Computed values

With r2SCAN, we obtain for antiperovskite Sc3InN (Pm-3m) an E_f of -1.3 eV/atom.